When La$_3$YIr$_8$ (R3m, No. 160) is calculated with r2SCAN meta-GGA, the density of states at the Fermi level with spin-orbit coupling is 0.59 per eV per atom and the spin-orbit-corrected cohesive energy E$_{coh}$ is 6.35 eV/atom.
We ran r2SCAN meta-GGA on ThRu2SiC (Cmcm) and found that its density of states at the Fermi level with spin-orbit coupling is 0.37 per eV per atom.